Simulation summary

* MgSc2Au4In intermetallic, film with its surfaces parallel to the (11-20) planes, about 12 Å thick ({110} on the underlying cubic axes), with Al for the outermost In: optPBE-vdW E_vac − E_F 4.14 eV